{"compound": "Co1 La6 Rh1", "space_group": "R-3, no. 148", "method": "r²SCAN", "intraband plasma frequency [eV]": 2.48, "root-mean-square Fermi velocity [×10⁵ m/s]": 2.97, "interconnect figure of merit ρλ [×10⁻¹⁶ Ω m²]": 25.2, "plasma frequency along the direction where it is lowest [eV]": 2.47, "max. plasma freq. [eV]": 2.50, "product of bulk resistivity and mean free path (ρ_0λ) along the optimal axis [×10⁻¹⁶ Ω m²]": 24.9}
{"compound": "FrPrSe4", "space_group": "P4/nbm", "method": "r²SCAN+rVV10", "d_NN(Se–Se) [Å]": 2.40, "minimum Pr–Se interatomic distance [Å]": 3.08, "minimum Fr–Se interatomic distance [Å]": 3.76}
{"compound": "K3SeF", "space_group": "Pm-3m", "method": "r²SCAN+rVV10 shifted to the HSE06 gap", "direct-transition absorption onset at α = 10 × 10⁴ cm⁻¹ [eV]": 4.20, "direct optical absorption coefficient α at λ = 589 nm [per μm]": 0.00, "theoretical maximum power conversion efficiency of a 0.5 μm thick solar cell from direct absorption [%]": 1.6}
{"compound": "NiAuZn6", "space_group": "P4/mmm", "method": "r²SCAN", "density of states at the Fermi level [per eV per atom]": 0.24}
{"compound": "LiAcBiH", "space_group": "P3m1", "method": "r²SCAN shifted to the HSE06 gap", "refractive index extrapolated to infinite wavelength": 3.24, "ε_∞": 10.5, "refractive index at 589 nm": 4.03, "birefringence in the long-wavelength limit": 0.115, "birefringence (λ = 589 nm)": 0.139, "direct-transition absorption onset at α = 1 × 10⁴ cm⁻¹ [eV]": 2.26}
{"compound": "aminopyrine", "space_group": "Cc, no. 9", "method": "r²SCAN+SOC", "VB spin splitting [meV]": 0.00, "spin splitting of the conduction band [meV]": 0.00}
{"compound": "TlIF", "space_group": "P21/c", "method": "r²SCAN+rVV10", "per-atom electron population of the occupied F(2p) states": 5.6, "barycentre of the filled part of the F 2p band referenced to the valence band edge E_v [eV]": -2.99}
{"compound": "C6 Cl1 La2 N6 O6 Rb1", "space_group": "P63/m, no. 176", "method": "r²SCAN", "elastic constant C11 [GPa]": 166, "elastic constant C12 [GPa]": 60.8, "elastic constant C13 [GPa]": 25.0, "elastic constant C33 [GPa]": 60.7, "elastic constant C44 [GPa]": 10.5}
{"compound": "Au7 Cu3 Pd1", "space_group": "P3m1, no. 156", "method": "r²SCAN", "interband contribution to ε_2 at 0.5 eV": 61, "interband contribution to ε_2 at 0.75 eV": 27, "interband contribution to ε_2 at 1 eV": 19, "interband contribution to ε_2 at 1.25 eV": 15, "interband contribution to ε_2 at 1.5 eV": 14, "interband contribution to ε_2 at 2 eV": 12}
{"compound": "Cu1 Ga3 Sr1", "space_group": "Cmcm, no. 63", "method": "r²SCAN", "V/N [Å^3/atom]": 19.6}
{"compound": "Hf1 Ir2 Pd1", "space_group": "P4/mmm, no. 123", "method": "r²SCAN", "real part of the dielectric function at 633 nm": 3.4, "dielectric loss factor ε″ at 633 nm wavelength": 18}
{"compound": "Li2PbCuF8", "space_group": "Cmmm", "method": "r²SCAN+U", "calculated band gap [eV]": 2.51}